formula, symmetry, case, lab value, theory, remark, result
InNi₂As, Pmmn, spin-orbit: if heavy, -, DFT (r2SCAN), -, "300 K resistivity of 8-nm-wide square nanowires from r2SCAN, corrected for spin-orbit interaction where applicable 16.7 μΩ cm"
wolframite-type MgWO4, P2/c, -, -, Boltzmann equation in the hybrid HSE06, -, "coherence fraction κ_C/κ_L at 300 K (HSE06, BTE) 5.49 %; max/min LTC anisotropy at 300 K (DFT-HSE06 + BTE) 2.02; lattice contribution to the thermal conductivity at 300 K, minimized over direction (Boltzmann equation, HSE06 hybrid functional) 4.45 W m-1 K-1; average phonon broadening relative to mode frequency at 300 K from the BTE with the HSE06 hybrid functional 1.75 %; directionally averaged HSE06 κ_L at 300 K 6.5 W m-1 K-1"
orthorhombic germanium monosulfide, -, -, bulk modulus 40.7 GPa (alpha-SnS type), r²SCAN+rVV10, -, bulk modulus B_0 31 GPa
Cu₂N₄H₁₂SO₄, I4̄2d, -, -, r²SCAN+U, -, theoretical energy band gap 3.91 eV
V₃AlO₆F₂, Pmm2, -, -, hybrid DFT (HSE06), the magnetic order is undecided, maximum local magnetic moment 1.48 Bohr magnetons; magnetization 0.38 T; ferromagnetic stabilization energy relative to the lowest competing magnetic order 0.0 meV per magnetic atom
Lu₂Sc₂SiBiTe₂, R3̄m, -, -, DFT (r2SCAN), -, density ρ 7.45 g/cm³; ΔE vs. competing phases 55 meV/atom; atomization energy per atom 4.62 eV/atom; density of states at the Fermi level 0.27 per eV per atom
Os₄PrSi₂, Cmmm, -, -, DFT (r2SCAN), 4f moments left out, net magnetization 0.00 μ_B/atom
SnZnNa₂O₄, Pc, -, -, r²SCAN+rVV10, -, net magnetization 0.00 μ_B/atom
Tb11CdAuGe8Si3O42, P-3m1, element: Ge, -, "PBEsol, harmonic", -, "lowest Γ-point optical phonon frequency (PBEsol, negative if imaginary) 41 cm^-1; highest Γ-point phonon frequency without LO-TO splitting (PBEsol) 811 cm^-1; lowest cell-doubling zone-boundary phonon frequency from PBEsol (imaginary frequencies given as negative) 35 cm^-1; PBEsol minimum phonon frequency ω_min (negative if imaginary, otherwise set to 0) 0 cm^-1; maximum phonon frequency (PBEsol) 827 cm^-1; PBEsol mean phonon frequency ⟨ω⟩ 377 cm^-1"
Cd₂Ni, Cmcm, -, -, DFT (r2SCAN), -, density of states at the Fermi level 0.387 per eV per atom
Zr₂YN₃, P3̄m1, spin-orbit: if heavy, -, DFT (r2SCAN), -, "logarithmic average phonon frequency ω_log in r2SCAN, including any spin-orbit correction 29.4 meV; intrinsic London penetration depth from r²SCAN, with any correction for spin-orbit coupling 47 nm; r2SCAN superconducting coherence length in the clean limit, including any spin-orbit correction 70 nm; superconducting gap variation across the Fermi surface (r2SCAN, SOC-corrected where applicable) 52 %; λ × mean-squared phonon energy from r2SCAN (SOC correction included, if any) 1011 meV²"
γ-MoBi₂O₆, -, (140) surface plane, -, r²SCAN+U, perhaps lowered by a distortion, specific surface energy 0.53 J/m²